Calculated properties

pristine Rh(111) slab, band of the bend of CH bonded to two C and Rh (mixed with the C-C stretch of CH bonded to two C and Rh; the 3rd highest in wavenumber of 6 such; 2 modes per cell) at the reacting site before the step C5H5* + H* → CpH (earlier: CpH dissociates at a bond to H), slab model with a cell area of 1.0 nm²; r2SCAN+rVV10 (remark: such values missed their lab check in r2SCAN+rVV10); intensity-weighted centroid of the harmonic frequencies 1053 cm^-1
bare (110)-oriented RuAl surface, ordered monolayer of the phosphonic acid C6H6F9O3P (R-PO(OH)2 → RPO3H* + ½ H2, R = 1H,1H,2H,2H-perfluorohexyl); BEEF-vdW on rev-vdW-DF2 geometries (remark: this kind of calculation missed its lab check; r2SCAN+rVV10's magnetism here may be an artefact); grafting density giving the lowest per-molecule energy (of 2.28, 2.66 and 3.19) 3.19 molecules/nm²
two-step thermal ALD of CoSi2 by exposure of Co/Si-terminated CoSi2(110) to the (η⁵-C5H5)Co(CO)2 precursor and then the Si2H6 co-reactant, doses: 10 Pa for 2 s then 100 Pa for 10 s, with 5 s purges; a mean-field microkinetic model on r2SCAN+rVV10//rev-vdW-DF2 (worse than guessing on published processes) (remark: this model missed its lab check; the precursor already loosens a ligand as it lands; the model has no sink for the precursor's carbon, so any that stays limits growth; no growth of CoSi2, with solid C favoured; that may be false, as this functional puts deposition too far uphill); net Co GPC at 200 °C 0.00 atoms/nm²; net Si GPC at 200 °C 0.00 atoms/nm²; net Co GPC at 300 °C 0.00 atoms/nm²; net Si GPC at 300 °C 0.00 atoms/nm²; net Co GPC at 400 °C 0.00 atoms/nm²; net Si GPC at 400 °C 0.00 atoms/nm²
originally adsorbate-free (101) facet of anatase TiO2 after an uptake of 7.8 HCl per nm², in-plane supercell area: 1.16 nm2; r2SCAN+rVV10 (remark: a rebuilt layer, which a real surface needn't reach); mean Ti–O back-bond length before modification, for back bonds that stay intact, surface Ti bonded to 1 of the added Cl 1.927 angstrom
(111) face of germanium with one hydrogen atom chemisorbed on each outermost atom, band of the antisymmetric C-H stretch of CH3 bonded to N (the lower in wavenumber of 2 such; 9 modes per cell) at the reacting site after the step Ge-H* + Hf(NMe2)4 → Ge-Hf(NMe2)3* + HNMe2, slab model with a cell area of 1.2 nm²; rev-vdW-DF2 (remark: the product may have lower forms); intensity-weighted centroid of the harmonic frequencies 2909 cm^-1
beta-Si3N4 (P63/m), Al on Si's site next to interstitial H, net spin 1 μB at charge -1 and 0 μB at charge -2; HSE06 (remark: one charge is never the lowest (negative U); it has rearranged away from the named sites; the pair isn't bound at some charges; such energies were too low in their lab check); E_em for electron capture at q = -1 (vertical, if radiative) 0.86 eV; vertical optical ionization energy, electron to the conduction band, initial charge state -2 4.65 eV; vertical PL energy, valence band hole captured by the defect at q = -2 1.12 eV; Franck-Condon photoionization energy for hole release from charge -1 4.90 eV
aqueous etching reaction in which HF acts with HCl to split the Si–N bond of Si(OH)F2-NHSiH3 (a model cluster for Si3N4), associative route in 1 M pre-associated etchant with 3 extra explicit solvent waters; PBE0-D3(BJ)/SMD//B3LYP-D4 (remark: this method missed its lab check; the change with temperature is unreliable; ωB97M-V's Si-N barriers are far below those from measured etch rates); base-10 logarithm of the per-bond Eyring rate in s⁻¹ at 80 °C and a pre-associated etchant concentration of 1 mol L⁻¹ 4.4
substitutional Co on the Ni site at the Σ5(210)[001] symmetric tilt grain boundary of CsCl-type NiAl, segregant areal density 2.73 nm^-2; r2SCAN + Landauer transport (remark: this method missed its lab check on pure metals' clean boundaries; the solute hardly binds there; the solute's site lies off the boundary plane; what a magnetic solute adds depends strongly on the functional; the functionals differ on the solute's moment; may not be converged); excess specific resistance relative to the clean boundary 0.197 fΩ m²; Sharvin-corrected specific resistance 1.01 fΩ m²; R̄ 50.8 %; areal Landauer conductance 0.5007 ×10¹⁵ S/m²